Simulation summary

Formula; System; Functional; Remark; Result
surface decomposition of CH₂CC* to CHCC* + H* on the Si termination of NiSi₂(111); -; harmonic transition-state theory on optB88-vdW//rev-vdW-DF2; the same calculation in rev-vdW-DF2 missed its lab check on barriers; "decadic logarithm of the forward rate coefficient in s⁻¹ at 200 °C -2.4; decadic logarithm of the forward rate coefficient in s⁻¹ at 300 °C 0.3; decadic logarithm of the forward rate coefficient in s⁻¹ at 400 °C 2.2; common logarithm of the rate constant of the back reaction in s⁻¹ per site, at 300 °C and unit coverages 4.0"
hydroxylated monoclinic HfO2(-111), with 2.3 terminal OH and 2.3 bridging OH per nm²; reaction O-H* + Hf(NEtMe)4 → O-Hf(NEtMe)3* + HNEtMe (first ligand exchange), 1.31 nm² cell; transition-state theory on HSE06-D3(BJ)//r2SCAN+rVV10; "r2SCAN+rVV10 missed its lab check on barriers; a lower path may exist"; "common logarithm of the rate constant in s⁻¹ for the adsorbed reactant to cross the barrier at 100 °C 11.3; common logarithm of the rate constant in s⁻¹ for the adsorbed reactant to cross the barrier at 200 °C 11.6; common logarithm of the rate constant in s⁻¹ for the adsorbed reactant to cross the barrier at 300 °C 11.8; common logarithm of the rate constant in s⁻¹ for the adsorbed reactant to cross the barrier at 400 °C 11.9"